{"compound": "LaAgAl", "space_group": "Imm2, #44", "method": "r2SCAN meta-GGA", "unscreened plasma energy of the conduction electrons [eV]": 2.66, "smallest principal Drude plasma energy ħω_p [eV]": 2.49, "lowest plasmon energy [eV]": 11.80, "−ε′/ε″ (633 nm)": 0.19, "opaque-surface solar absorptance α_sol [%]": 42, "luminous transmittance of a 10 nm thick film [%]": 25}
{"compound": "Cu₂Au", "space_group": "Pnma, #62", "method": "r2SCAN meta-GGA", "unscreened plasma energy of the conduction electrons [eV]": 7.80, "smallest principal Drude plasma energy ħω_p [eV]": 7.23, "−ε′/ε″ (633 nm)": 1.1, "opaque-surface solar absorptance α_sol [%]": 22, "luminous transmittance of a 10 nm thick film [%]": 39, "energy width ΔE of the hyperbolic window [eV]": 0.00}
{"compound": "Hf3Co2", "space_group": "Immm", "method": "r2SCAN meta-GGA", "unscreened plasma energy of the conduction electrons [eV]": 3.74, "smallest principal Drude plasma energy ħω_p [eV]": 3.36, "lowest plasmon energy [eV]": 17.30, "opaque-surface solar absorptance α_sol [%]": 39, "luminous transmittance of a 10 nm thick film [%]": 19, "energy width ΔE of the hyperbolic window [eV]": 0.00}
{"compound": "SnBi", "space_group": "C2/m, #12", "method": "r²SCAN+rVV10", "unscreened plasma energy of the conduction electrons [eV]": 8.65, "smallest principal Drude plasma energy ħω_p [eV]": 8.21, "lowest plasmon energy [eV]": 14.03, "−ε′/ε″ (633 nm)": 2.0, "opaque-surface solar absorptance α_sol [%]": 13, "luminous transmittance of a 10 nm thick film [%]": 18}